First-principles data

| crystal | space group | theory | remark | result |
|---|---|---|---|---|
| Pb3Cd2S2Te3 | R3m | r²SCAN+rVV10 | - | cell volume per atom 35.9 Å^3/atom |
| Sn2CdZnP3As | P1 | MACE-MPA-0 (machine-learned potential) | - | Hill shear modulus 23.95 GPa; VRH Young's modulus 63.86 GPa; VRH Poisson's ratio 0.333; speed of sound (longitudinal, polycrystalline) 4.484 km/s; speed of sound (shear waves, polycrystal) 2.243 km/s; θD from elastic constants 254.8 K |
| AuBa2P | R-3m | PBEsol on HSE06 bands + SOC | - | electron mobility (directional average, 300 K) 134.1 cm2/V·s; electron mobility in the ab plane at 300 K 127.9 cm2/V·s; electron mobility (∥ c, 300 K) 146.5 cm2/V·s |
| RbScC2S6 | R-3 | mBEEF | doubtful: it includes the strain energy of another functional's geometry | formation energy -0.57 eV atom⁻¹ |